Computed values

formula  case  method  remark  favoured charge state with the Fermi level at the valence band edge of monoclinic HfO2 [e]  stable charge state at EF = E_CBM of monoclinic HfO2 [e]
interstitial O near the interface of monoclinic HfO2(001) on amorphous SiO2  5.4 Å into the amorphous SiO2 from interface 2, bonded to 2 Si at charge 0, bonded to 2 Si at charge -2  DFT (r2SCAN)  one site in one model; shallow levels aren't counted; the defect moves or rebonds away from this site  0.00  -2